Calculated properties

Cu2SnBr6 in R-3 was studied in r²SCAN+rVV10 (on a learned potential's structures, which DFT didn't relax again where its forces were small, with any size correction from that potential's own relaxations), where its Br vacancy migration barrier along the lowest-energy path equals 0.529 eV.